DFT results

## IrBr₃ → IrBr₂ + Br (gas phase)
r2SCAN-D4//ωB97X-D3(BJ) results
remark: not checked against measurements
ΔE_diss(0 K): 2.33 eV